First-principles data

r2SCAN on HSE06 geometries gives an Al-on-Zn substitution complexed with a Zn monovacancy in wurtzite ZnO (charge 0, spin 1/2, about C1 symmetry, nucleus: Zn with 4 O at 1.93 to 2.01 Å, 2.01 Å from the atom with the most spin) (remark: the isotropic part lacks core polarization) an isotropic part of the zinc-67 hyperfine coupling of -17.8 MHz and a Zn-67 anisotropic HFCC A$_{dip}$ (A∥ = A$_{iso}$ + 2A_dip) of 2.69 MHz.